{"formula": "Au5InGe", "sg": "P4/mmm", "case": "neutral In vacancy, 28-atom cell, from the pure elements", "xc": "GAM", "remark": "doubtful: it includes the strain energy of another functional's geometry", "energy of formation [eV]": 0.58}
{"formula": "In5Ga3P6Sb2", "sg": "Fmm2, No. 42", "case": "neutral In-site vacancy (next to 4 P), 32-site supercell, all Δμ = 0 relative to the elemental phases", "xc": "GAM", "remark": "doubtful: it includes the strain energy of another functional's geometry", "energy of formation [eV]": 3.40}
{"formula": "Pt3Cu2", "sg": "P4/m, No. 83", "case": "neutral Cu-site vacancy, 30-site supercell, μ_Pt at the Pt-rich limit", "xc": "PBEsol", "energy of formation [eV]": 1.26}
{"formula": "CdSn6ZnO8", "sg": "Pm, No. 6", "case": "neutral Sn-site vacancy (site 2 of 6), 32-site supercell, all Δμ = 0 relative to the elemental phases", "xc": "HSE06+D3(BJ)", "remark": "doubtful: it includes the strain energy of another functional's geometry", "energy of formation [eV]": 1.92}
{"formula": "Ga4Al4N7As", "sg": "Cm, No. 8", "case": "neutral Ga-site vacancy (site 1 of 4), 32-site supercell, all Δμ = 0 relative to the elemental phases", "xc": "HSE06", "remark": "doubtful: it includes the strain energy of another functional's geometry", "energy of formation [eV]": 0.68}
{"formula": "MgV4O10", "sg": "P-1, No. 2", "case": "neutral O-site vacancy (site 3 of 5), 30-site supercell, all Δμ = 0 relative to the elemental phases", "xc": "r²SCAN+D3(BJ)-ATM", "remark": "doubtful: it includes the strain energy of another functional's geometry", "energy of formation [eV]": 4.83}
{"formula": "Ta2TiPt2Se10", "sg": "P1, No. 1", "case": "neutral Pt-site vacancy (site 1 of 2), 30-site supercell, all Δμ = 0 relative to the elemental phases", "xc": "rVV10", "energy of formation [eV]": 2.12}
{"formula": "Mg3Ag2Ga4Al2", "sg": "P-3m1, No. 164", "case": "neutral Mg-site vacancy (13-fold site), 44-site supercell, all Δμ = 0 relative to the elemental phases", "xc": "r²SCAN+rVV10", "remark": "doubtful: it includes the strain energy of another functional's geometry", "energy of formation [eV]": 1.11}
{"formula": "Sn2SSe", "sg": "R3m, No. 160", "case": "neutral Sn-site vacancy (next to 3 Se), 28-site supercell, all Δμ = 0 relative to the elemental phases", "xc": "r²SCAN", "remark": "doubtful: it includes the strain energy of another functional's geometry", "energy of formation [eV]": 0.80}
{"formula": "TaZnAl2", "sg": "P4/mmm, No. 123", "case": "neutral Ta-site vacancy, 32-site supercell, all Δμ = 0 relative to the elemental phases", "xc": "HSE06", "remark": "doubtful: it includes the strain energy of another functional's geometry", "energy of formation [eV]": -0.36}
{"formula": "MgZn5S4Se2", "sg": "P3m1, No. 156", "case": "neutral Se antisite on the S site (site 1 of 4), 36-site supercell, all Δμ = 0 relative to the elemental phases", "xc": "r²SCAN", "energy of formation [eV]": 0.26}
{"formula": "Ir3Ni5Si8", "sg": "Cm, No. 8", "case": "neutral Ni-site vacancy (next to 2 Ir, 2 Ni and 6 Si), 32-site supercell, all Δμ = 0 relative to the elemental phases", "xc": "r²SCAN+rVV10", "energy of formation [eV]": 2.39}
{"formula": "Ta11Nb", "sg": "C2/m", "case": "neutral Ta vacancy (site 2 of 5), 36-atom cell, Ta-rich", "xc": "PET-MAD-S 1.6 (machine-learned potential)", "energy of formation [eV]": 2.86}
{"formula": "CaZnSi2N4", "sg": "I-4, No. 82", "case": "neutral Si-site vacancy (site 1 of 2), 40-site supercell, all Δμ = 0 relative to the elemental phases", "xc": "r²SCAN+D3(BJ)-ATM", "energy of formation [eV]": 10.04}
{"formula": "Mo2S3Se", "sg": "R3m, No. 160", "case": "neutral Mo-site vacancy (site 2 of 4), 36-site supercell, all Δμ = 0 relative to the elemental phases", "xc": "r²SCAN+rVV10", "energy of formation [eV]": 5.99}
{"formula": "CdHg4As2I4", "sg": "P2_1, No. 4", "case": "neutral Hg antisite on the Cd site, 44-site supercell, all Δμ = 0 relative to the elemental phases", "xc": "r²SCAN", "energy of formation [eV]": 1.08}